Calculated properties

Q: What does DFT-PBEsol give for ZnGeN$_2$ (R3m) (under an applied pressure of 5 GPa)?
A: The lowest Γ-point phonon frequency excluding acoustic modes (imaginary reported as negative) is 116.7 cm-1.

Q: What does DFT (LDA) give for InSc$_2$YN$_4$ (I$\bar{4}$m2) (-3% strain applied along the [110] axis)?
A: The energy relative to the unstrained structure is 11.74 meV atom⁻¹ and the uniaxial tensile stress (negative in compression) is -10.55 GPa.